Calculated properties

We ran DFT (PBEsol) on the (11-20) surface of hcp Al [P63/mmc] (7.1 Å film) and found that its workfunction is 4.17 eV. As measured, Al (phase not stated) has a work function of 4.3 eV (very clean surface, typical value).

When the baddeleyite TiO2(100) surface (t_film = 4.7 Å) is calculated with DFT (PBE), the calculated Eg^dir is 2.587 eV. Experimentally, bulk TiO2 (anatase, I41/amd) has a smallest direct gap of 3.5 eV.

We ran DFT (PBEsol) on the (11-20) surface of O3-NaRhO2 [R-3m] (4.7 Å film) and found that its workfunction is 3.64 eV.

When the (001) surface of HfVO4 [P21/c] (15.3 Å film) is calculated with DFT (r2SCAN), the maximum spin magnetic moment on a single atom is 1.133 μB.

When the neutral Al_Ga defect in Sc2AlGaN4 [P4/mmm] (32-atom supercell, referenced to the pure elements) is calculated with PET-OMat-S (machine-learned potential), the formation enthalpy is -2.03 eV.

We ran DFT (r2SCAN) on the zinc-blende GdO(110) surface (t_film = 7.6 Å) (remark: not the ground state) and found that its net spin moment is 3.51 μB/atom.

When the zinc-blende ZnS(110) surface (t_film = 3.8 Å) is calculated with hybrid DFT (HSE06), the calculated Eg^dir is 3.988 eV. Measurements on bulk ZnS (zincblende, F-43m) find a band gap of 3.54 eV (300 K, direct).

When the Pb_As defect in RuSbAs [Pmn21] ((010) biaxial strain ε∥ = -1% (ordered-cell indexing), 1 of 8 sublattice sites) is calculated with revPBE (remark: doubtful: it includes the strain energy of another functional's geometry), the ΔE_sub is 1.79 eV.

When an ultrathin sheet of CoSO [P3m1] (2-layer-thick film) is calculated with DFT (PBEsol), the calculated band gap is 0.00 eV.

We ran PET-OMat-S+D3(BJ) (machine-learned potential) on an ultrathin sheet of In2SeS [P-3m1] (1-layer) and found that its enthalpy of formation is -0.48 eV/atom.

When WRe2O9 [P4/mmm] is calculated with DFT (r2SCAN), the enthalpy of formation is -1.87 eV/atom.

When the neutral V_Ag defect in Cs2RbAgF6 [Fm-3m] (40-atom supercell, referenced to the pure elements) is calculated with DFT (PBEsol) (remark: doubtful), the formation enthalpy is 4.79 eV.

We ran DFT (PBEsol) on the simple cubic Ge(111) surface (t_film = 4.6 Å) and found that its workfunction is 3.72 eV. As measured, Ge (Fd-3m) has a work function of 4.8 eV (single crystal, (111) face, photoelectric).

When the Ge3Si(11-20) surface [P3m1] (5.9 Å film with H-terminated surfaces) is calculated with PW91, the E_vac − E_CBM is 3.09 eV.

When a (110)-oriented slab of GaSb (thickness ~9 Å, As replacing the outermost Sb atoms) is calculated with DFT (r2SCAN), the calculated band gap is 0.88 eV.

When the neutral V_Nb defect in ZrNbC2 [R-3m] (28-atom supercell, referenced to the pure elements) is calculated with PET-MAD-S 1.6 (machine-learned potential), the formation enthalpy is 6.65 eV.

When the (100) surface of GaAl4As5 [Imm2] (4.1 Å film) is calculated with RPBE, the ionisation energy is 5.38 eV.

We ran HSE03 on the InGa2As3(010) surface [Imm2] (t_film = 6.2 Å) and found that its calculated Eg^dir is 1.328 eV.

When a (0001) film of Sb (about 15 Å thick, with As for the outermost Sb) is calculated with DFT (PBEsol), the average nearest-neighbor distance ⟨dNN⟩ is 2.862 Å, the thickness excluding van der Waals radii is 12.22 Å and the minimum distance d_min from a substitution site to any atom in the rest of the slab is 2.802 Å.

When Pt [Fm-3m] is calculated with PW91 (remark: doubtful), the N(E) within ~0.4 eV of EF is 1.515 states/eV per atom.

When the wurtzite CdS(10-10) surface [P63mc] (t_film = 7.2 Å) is calculated with PBE0@PBE, the calculated band gap is 3.24 eV. Measurements on bulk CdS (P63mc) find a band gap of 2.5 eV (298 K).

We ran DFT (PBE) on Sc3CuS3Se2 [P-62m] and found that its enthalpy of formation is -1.20 eV/atom.

When the Fe_Ti defect in SrCaTi2O6 [Cmcm] (dopant: Fe, 12.5%) is calculated with DFT (PBEsol), the total magnetic moment per cell is 2 μB and the maximum spin magnetic moment on a single atom is 1.654 μB.

When the (010) surface of HfZrS4 [P21/m] (5.6 Å film) is calculated with hybrid DFT (HSE06), the calculated Eg^dir is 1.545 eV.

We ran MACE-MPA-0 (machine-learned potential) on a neutral Se vacancy (next to 3 Ga and 1 Li) in LiGaSe2 [R3m] (28-atom cell, from the pure elements) and found that its formation enthalpy is 2.65 eV.

When the InGaPAs(11-20) surface [P3m1] (t_film = 8.1 Å) is calculated with HSEsol, the E_vac − E_CBM is 3.60 eV.

When an ultrathin sheet of CdI2-type PtSe2 (1-layer) is calculated with DFT (PBE), the E_vac − E_CBM is 4.30 eV.

We ran DFT (PBEsol) on the neutral V_Na defect in brizziite (NaSbO3) (40-atom supercell, referenced to the pure elements) and found that its formation enthalpy is 5.32 eV.

We ran DFT (LDA) on a (100)-oriented slab of WMoSi4 (film thickness ca. 8 Å, Miller indices {001} in the underlying tetragonal lattice, Ge substitution at the outermost Si positions) and found that its calculated band gap is 0.00 eV.

When GaAl2Sb3 [P3m1] is calculated with PET-OMAD-S (machine-learned potential), the enthalpy of formation is -0.12 eV/atom.

When Ca2In2O5 [Ima2] is calculated with DFT (PBEsol), the calculated maximum gap around the Fermi energy is 0.918 eV and the calculated HOMO-LUMO gap is 0.918 eV.

When a neutral W-on-Se antisite in WMoSeTe3 [P3m1] (24-atom cell, from the pure elements) is calculated with MACE-MPA-0 (machine-learned potential) (remark: doubtful: it includes the strain energy of another functional's geometry), the formation enthalpy is 4.80 eV.